Si(100)-(2×1), with one Br on each dimer atom, etch step (*Si)2(*SiBr)SiBr + Br2(g) → (*Si)2SiBr2 + *SiBr2 (Br2 breaking the Si-Si dimer bond), 1.18 nm² cell by rev-vdW-DF2//r2SCAN+rVV10 (remark: not checked against measurements; a ligand bridges two atoms, which the equation doesn't show) => energy of the product relative to the separated reactants 0.16 eV
zinc-blende GaAs (F-43m), Ti on Ga's site, charge +1, atom: As with 1 Ti at 2.47 Å and 3 Ga at 2.49 Å, 2.5 Å from the defect by DFT (r2SCAN) => As Bader charge q (ground state) -0.86 e, shift in the QTAIM atomic charge of As from its value in the defect-free crystal -0.19 e
ReO3 + Br⁻ channel of DEA to gaseous ReO3Br by B2GP-PLYP-D3(BJ)//ωB97X-D3(BJ) (remark: not checked against measurements) => 0 K thermochemical limit for the reaction 0.60 eV
non-crystalline InGaZnO4, O atom (neighbours Zn at 1.98 Å (which has 5 O), In at 2.04 Å (5 O), In at 2.14 Å (5 O)), melt-quench model no. 1, without defects, 1 eV smearing, energy calibration from the experimental ZnO peak position by r2SCAN with half a core hole (remark: not checked against measurements; a learned potential made the glass) => cross section at the 1st of 2 maxima in the O K-edge NEXAFS spectrum 0.61 Mb, O K-edge XAS peak cross-section (peak 2 of 2) 1.24 Mb
clean (101)-oriented anatase-type TiO2 surface, Si atom (in C3H9Si; bonded to 3 C, and to O of the surface) of the adsorbed product of the step SiMe3(NMe2) → SiMe3* + NMe2*, coverage 0.86 × 10¹⁴ cm⁻² by PBEsol ΔSCF on r2SCAN+rVV10 geometries (remark: its lab check passed, but had no case like this; the product may have lower forms) => silicon 2p3/2 ionisation energy referred to the adsorbate-free surface's vacuum level after calibration against a single measured line 106.23 eV
amorphous oxide of Ga and Zn in the atomic ratio 1:5, Zn atom (bonded to 4 O and 1 H; to 4 O without the defect; 2.16 Å from the defect) at interstitial H (charge -1; as H on metal; nearest metals Zn at 1.7 Å, Zn at 2.0 Å, Zn at 2.2 Å, Zn at 3.0 Å and Ga at 3.2 Å) by DFT (r2SCAN) (remark: such values missed their lab check; a learned potential made the glass; usually not the lowest form at this charge) => ⁶⁷Zn C_Q 17.2 MHz, η (EFG) 0.66
gas-phase ion-pair formation e⁻ + SiF3(StBu) → SiF2(StBu)⁺ + F⁻ + e⁻ by ωB97M-V//ωB97X-D3(BJ) (remark: not checked against measurements) => 0 K thermochemical limit for the reaction 10.61 eV
one Sn atom on free-standing monolayer 1H-MoTe2 with O in place of one Te of the upper face, where it lands from above, in a periodic sheet of 63 atoms by r2SCAN+rVV10 => HOMO energy relative to the vacuum level on the atom's side -4.17 eV, E_LUMO − E_vac (atom side) -3.83 eV
elementary step SiHOC(CF3)(CHC(CF3)(O))* → SiH* + hfac* over Ir(211), hfac: hexafluoroacetylacetonate by harmonic transition-state theory on optB88-vdW//rev-vdW-DF2 (remark: the same calculation in rev-vdW-DF2 missed its lab check on barriers) => log10(kf/s⁻¹) at 200 °C 6.0, log10(kf/s⁻¹) at 300 °C 7.2, log10(kf/s⁻¹) at 400 °C 8.1, 300 °C reverse rate constant per site at unit coverages, log10(k/s⁻¹) 2.9
amorphous Si3N4 with 4.3 NH2 and 4.3 NH per nm², reaction [C2F3O2]* + Ru(tmm)(CO)3 → [C2F3O2]Ru(tmm)(CO)2* + CO (Ru(tmm)(CO)3 = tricarbonyl(trimethylenemethane)ruthenium) at a full inhibitor layer of CF3COOH (bound by CF3COOH + NH2* → C2O2F3* + NH3; 3.4 per nm²), 1.16 nm² cell, gas at 10 Pa by transition-state theory on optB88-vdW//r2SCAN+rVV10 (remark: not checked against measurements; its edge-sharing tetrahedra may be unusually reactive; one patch of a glass that a learned potential made; the slab has a lower form; with estimated vibrations) => log10 of the rate coefficient for desorption of the gaseous product in s⁻¹ at 250 °C 12.9
a free-standing (-111) film of 6 cation layers cut from monoclinic (P21/c) HfO2, bare, doped with 1 Y for Hf and 1 interstitial H per 44 Å² cell, dopants in the middle layers by one-shot HSE06 on r2SCAN+rVV10 orbitals and geometries (remark: not checked against measurements) => solution energy (taking up bixbyite Y2O3 and H2O and giving off monoclinic HfO2) 0.323 eV per Y
B replacing one P atom in isolated phosphorene by rev-vdW-DF2 (remark: not checked against measurements) => formation energy when neutral (from α-B and black P) 0.70 eV, formation energy when neutral (with P from the monolayer itself and the rest from the elements) 0.80 eV
gas-phase DI channel e⁻ + BFBr2 → 2e⁻ + BFBr⁺ + Br by CCSD(T)//ωB97X-D3(BJ) (remark: not checked against measurements) => 0 K thermochemical limit for the reaction 11.96 eV
magnesium and tantalum co-doped tetragonal-phase ZrO2 (P42/nmc), at 3.12% and 6.25% of cation sites, respectively, zero pressure, one Zr29Ta2MgO64 SQS by DFT (r2SCAN) (remark: the same calculation in r2SCAN+rVV10 missed its lab check; functionals disagree widely) => ⟨ε^S⟩, static relative permittivity 77.7, lowest principal low-frequency permittivity at constant strain, electronic plus ionic 19.0, intermediate principal static dielectric constant at constant strain 91.5, highest principal static k value at fixed strain 122.5
the reaction CH3N(CH3)CH2C(CH3)(O)O* + O* → CH3N(CH3)CHC(CH3)(O)O* + OH* on Cu(111) by harmonic transition-state theory on optB88-vdW//rev-vdW-DF2 (remark: the same calculation in rev-vdW-DF2 missed its lab check on barriers) => log10 of the forward rate constant in site⁻¹ s⁻¹ at 200 °C and unit coverages 4.2, log10 of the forward rate constant in site⁻¹ s⁻¹ at 300 °C and unit coverages 6.0, log10 of the forward rate constant in site⁻¹ s⁻¹ at 400 °C and unit coverages 7.3, 300 °C reverse rate constant per site at unit coverages, log10(k/s⁻¹) 5.7
hexagonal BN, Au_{B} by hybrid DFT (HSE06) => nearest-neighbour distance dNN of Au (neighbour: N), charge +1 1.94 Å, off-centre displacement of the Au atom at charge +1 1.29 Å, nearest-neighbour distance dNN of Au (neighbour: N), charge 0 2.04 Å, off-centre displacement of the Au atom at charge 0 1.27 Å, nearest-neighbour distance dNN of Au (neighbour: N), charge -1 2.12 Å, off-centre displacement of the Au atom at charge -1 1.27 Å
clean (100) surface of TiN, reaction RuCp2 → C10H9Ru* + H* (by C-H scission, on the surface's metal atoms; RuCp2 = bis(cyclopentadienyl)ruthenium) at a full inhibitor layer of butylphosphonic acid (bound by BuPO3H2 → PC4H10O3* + ½ H2; 5.6 per nm²), less one molecule per cell,, 1.78 nm² surface unit cell, gas-phase pressure of 10 Pa by transition-state theory on r2SCAN+rVV10 (remark: not checked against measurements; from a constrained structure, not a true saddle; with estimated vibrations) => log10 of the frequency factor for reaction of the adsorbed molecule in s⁻¹ at 250 °C 12.8, decadic logarithm of the rate coefficient in s⁻¹ for reaction out of the adsorbed state at 250 °C -37.5
amorphous MoO3 with 4.1 OH per nm² (a model of molybdenum's native oxide), reaction aniline → NHPh* + H* (by N-H scission), 1.46 nm² cell by rev-vdW-DF2//r2SCAN+rVV10 (remark: not checked against measurements; one patch of a glass that a learned potential made) => ΔE_rxn (separated reactants → adsorbed products) -0.48 eV
pair of neutral Ir and Tl atoms in vacuum, zero of energy at infinitely separated atoms, lowest electronic state obtained by scalar-relativistic r2SCAN (remark: not checked against measurements; lacks spin-orbit coupling, which matters here) => energy relative to the separated atoms at R = 1.2 Å 149.3 eV, energy relative to the separated atoms at R = 1.3 Å 96.51 eV, energy relative to the separated atoms at R = 1.4 Å 62.13 eV, energy relative to the separated atoms at R = 1.5 Å 39.67 eV, energy relative to the separated atoms at R = 1.6 Å 24.99 eV, energy relative to the separated atoms at R = 1.8 Å 9.030 eV
β-ZrF4(100), reaction Zr* + 4 F* + 4 SiCl4(g) → Zr vacancy + ZrCl4(g) + 4 SiFCl3(g) at a top Zr atom (originally bonded to 6 F), 1.54 nm² cell by HSE06-D3(BJ)//r2SCAN+rVV10 (remark: r2SCAN+rVV10 missed its lab check on which materials etch) => energy change of the overall reaction per etched atom 1.92 eV
monoclinic HfO<sub>2</sub>, Tc incorporated on the Hf sublattice, total magnetic moment 3 μB for q = 0 and 2 μB for q = -1 by DFT (r2SCAN) (remark: the host also self-traps holes; such barriers missed their lab check, and real ones can be far lower) => classical hole capture barrier at charge -1 from the configuration coordinate diagram 2.19 eV, nonradiative hole capture barrier in the Marcus approximation, charge state -1 before capture 2.12 eV
reaction HF* + O* → OH* + F* on Ru(0001) by harmonic transition-state theory on optB88-vdW//rev-vdW-DF2 (remark: the same calculation in rev-vdW-DF2 missed its lab check on barriers) => log10 of the forward rate constant in site⁻¹ s⁻¹ at 200 °C and unit coverages 10.9, log10 of the forward rate constant in site⁻¹ s⁻¹ at 300 °C and unit coverages 10.9, log10 of the forward rate constant in site⁻¹ s⁻¹ at 400 °C and unit coverages 11.0, 300 °C reverse rate constant per site at unit coverages, log10(k/s⁻¹) 11.2
amorphous oxide of In and Ga in the atomic ratio 1:1, In atom (neighbours O at 2.14, 2.17, 2.18, 2.24, 2.27 and 2.37 Å; nearest metal Ga at 2.99 Å; 3.95 Å from the defect) at an O vacancy (charge +1; the missing O was bonded to 2 In and 1 Ga; nearest metals In at 2.1 Å, In at 2.3 Å, Ga at 3.3 Å, In at 3.4 Å and In at 3.6 Å) by HSE06 on r2SCAN geometries (remark: not checked against measurements; a learned potential made the glass; it may ionize in a larger cell; this method's Ga and In couplings were 30 to 70% too small in two measured radicals; the isotropic part lacks core polarization; this form is never the stable one in HSE06) => A_iso(¹¹⁵In) 121 MHz, smallest-magnitude eigenvalue of the In-115 hyperfine matrix 120 MHz, middle eigenvalue of the In-115 hyperfine matrix (ordered by magnitude) 120 MHz, ¹¹⁵In hyperfine interaction along the principal axis of strongest coupling 122 MHz
gaseous TaCl4I, name: tetrachloroiodotantalum by CCSD(T)//ωB97X-D3(BJ) (remark: not checked against measurements; probably a little low, as the bonds to iodine come out too short) => vertical electron affinity (VEA) 2.39 eV, vertical electron detachment energy of the anion 2.91 eV
the reaction Rh(hfac)(CO)2(g) + 3 HCOOH(g) → Rh(s) + 10 CO(g) + 1/2 H2(g) + 6 HF(g), hfac: hexafluoroacetylacetonate by ωB97M(2) with measured sublimation enthalpies (remark: the same calculation in ωB97M-V missed its lab check) => 298 K reaction enthalpy 3.11 eV
the aqueous cleavage of the Si-O bond of Si(OSiH3)F2-OSiH3 (a cluster model of SiO2) by H2F3⁻, 3 further explicit waters, etchant at 1 mol/L, associative path by r2SCAN-D4/SMD//B3LYP-D4 (remark: this method missed its lab check; the change with temperature is unreliable) => lg(k/s⁻¹) per bond from Eyring theory at 80 °C and c(etchant) = 1 mol/L 7.4
α-cristobalite SiO2(101) with 4.9 single silanols per nm², surface O atom (bonded to Si, and to W of the adsorbate; 0.3 Å below the adsorbate-free surface's top heavy atom) beside the adsorbed product of the step O-WCl4* + H2O → O-WCl3(OH)* + HCl (earlier: WCl5 binds at O-H and loses Cl as HCl), coverage 0.61 per nm² by r2SCAN on r2SCAN+rVV10 geometries (remark: the product may have lower forms) => ground-state q_Bader(O) -1.32 e, QTAIM charge of O in the presence of the core hole, including the hole's charge -0.81 e
AlRu (Pm-3m, no. 221), vacancy-mediated Cu diffusion, occupying the Ru lattice site, associated with a missing Ru atom by optB86b-vdW on r2SCAN geometries (remark: not checked against measurements) => impurity–vacancy binding energy (positive if attractive) 0.20 eV
copper cluster (n = 6) on a monolayer MoTe2 support, unreacted on the surface by r2SCAN+rVV10 (remark: this method missed its lab check) => energy of the heaped or upright form less the flat-lying form -0.13 eV
Cu2O(100) with 5.6 bridging OH/nm² (model of native copper oxide), reaction O-H* + Ru(tmm)(CO)3 → O-Ru(CO)3(tmm·H)* (Ru(tmm)(CO)3 = tricarbonyl(trimethylenemethane)ruthenium) at a full inhibitor layer of aniline (bound by aniline + OH* → C6H6N* + H2O; 4.2 per nm²), 1.43 nm² surface unit cell, gas-phase pressure of 10 Pa by transition-state theory on r2SCAN+rVV10 (remark: not checked against measurements; from a constrained structure, not a true saddle; the final products' energy is unknown; with estimated vibrations) => log10 of the site-normalised net rate (s⁻¹) at 150 °C, parallel reactions not considered -42.3, log10 of the site-normalised net rate (s⁻¹) at 250 °C, parallel reactions not considered -34.4, log10 of the site-normalised net rate (s⁻¹) at 350 °C, parallel reactions not considered -29.0
gaseous GaF(NH2), name: amidofluorogallium by ωB97M-V without VV10//ωB97X-D3(BJ) (remark: not checked against measurements) => isotropic static electronic polarizability 6.22 Å^3
gas-phase DI channel e⁻ + CH2ClI → 2e⁻ + CHClI⁺ + H by r2SCAN-D4//ωB97X-D3(BJ) => 0 K thermochemical limit for the reaction 11.88 eV